Calculated properties

[r2SCAN meta-GGA] HoNiB4 (space group I4/mmm), (110) surface, ending in half a plane of B over B and Ho and, on the other side, ending in half a plane of B over Ni: average surface formation energy = 2.54 J/m², mean tensile surface stress averaged over in-plane directions = 2.2 N/m
[r2SCAN meta-GGA] shandite SnInCo3S2 (01-12) surface, terminated by CoInSn over S and, on the other side, terminated by S over 2 Co: average surface formation energy = 1.15 J/m², mean tensile surface stress averaged over in-plane directions = 0.7 N/m
[r2SCAN meta-GGA] tetragonal NiZr4P (001) surface (space group P4/mcc), terminated by 4 Zr over NiP and, on the other side, terminated by NiP over 4 Zr: average surface formation energy = 1.84 J/m², mean tensile surface stress averaged over in-plane directions = 0.8 N/m
[r2SCAN+rVV10] tetragonal SnCd2SiAs4 (001) surface (space group I-4), terminated by a half-occupied layer of As over CdSi and, on the other side, terminated by a half-occupied layer of As over CdSn: average surface formation energy = 0.88 J/m², mean tensile surface stress averaged over in-plane directions = 1.1 N/m
[r2SCAN+rVV10] orthorhombic CrLaSb3 (110) surface (space group Pbcm), terminated by Sb over Sb and La and, on the other side, terminated by La over Sb, 2 Sb, Sb and La: average surface formation energy = 0.87 J/m², mean tensile surface stress averaged over in-plane directions = 0.9 N/m
[r2SCAN meta-GGA] rock-salt PrO (111) surface, terminated by O over Pr and, on the other side, terminated by Pr over O: average surface formation energy = 1.15 J/m², mean tensile surface stress averaged over in-plane directions = -2.5 N/m
[r2SCAN meta-GGA] orthorhombic Sc4C2As (001) surface (space group Cmcm), terminated by ScAs over Sc and, on the other side, terminated by Sc over C: average surface formation energy = 1.45 J/m², mean tensile surface stress averaged over in-plane directions = 0.8 N/m
[r2SCAN meta-GGA] monoclinic WTi3B4 (001) surface (space group Pm), terminated by Ti over B, B, Ti and W and, on the other side, terminated by Ti over B, B and W: average surface formation energy = 3.96 J/m², mean tensile surface stress averaged over in-plane directions = 1.3 N/m
[r2SCAN meta-GGA] Magnéli phase V5O9 (001) surface, terminated by O over V2O and, on the other side, terminated by O over O and 2 V: average surface formation energy = 1.28 J/m², mean tensile surface stress averaged over in-plane directions = -0.1 N/m
[r2SCAN meta-GGA] tetragonal Zn5TeSe4 (001) surface (space group I-4m2), terminated by a half-occupied layer of Zn over Se, Zn, Se, Zn, Se, Zn and Te and, on the other side, terminated by a half-occupied layer of Zn over Se, Zn and Te: average surface formation energy = 0.57 J/m², mean tensile surface stress averaged over in-plane directions = -0.2 N/m
[r2SCAN meta-GGA] Sr2LaCu2GaO7 (space group Ima2), (310) surface, ending in Ga over O and, on the other side, ending in Cu over Cu and Sr: average surface formation energy = 1.17 J/m², mean tensile surface stress averaged over in-plane directions = 0.1 N/m
[r2SCAN meta-GGA] CaNi5 (space group P6/mmm), (10-11) surface, ending in half a plane of Ni over Ni and Ni and, on the other side, ending in half a plane of Ni over CaNi2: average surface formation energy = 1.91 J/m², mean tensile surface stress averaged over in-plane directions = 1.3 N/m
[r2SCAN meta-GGA] tetragonal CoFe3 (001) surface (space group I4/mmm), terminated by 2 Fe over FeCo and, on the other side, terminated by FeCo over 2 Fe: average surface formation energy = 2.74 J/m², mean tensile surface stress averaged over in-plane directions = 2.4 N/m
[r2SCAN meta-GGA] α-Pd3Mg (101) surface, terminated by Pd over Mg, Pd and Pd and, on the other side, terminated by Mg over Pd and Pd: average surface formation energy = 1.67 J/m², mean tensile surface stress averaged over in-plane directions = 1.5 N/m
[r2SCAN meta-GGA] hexagonal InPtSc (10-10) surface (space group P-62m), terminated by InPtSc over In and, on the other side, terminated by In over Pt: average surface formation energy = 1.48 J/m², mean tensile surface stress averaged over in-plane directions = 1.3 N/m
[r2SCAN meta-GGA] γ-Zn8Au5 (100) surface (space group I-43m), terminated by Au over 2 Zn and, on the other side, terminated by Au2Zn4 over Au2Zn4: average surface formation energy = 1.00 J/m², mean tensile surface stress averaged over in-plane directions = 0.8 N/m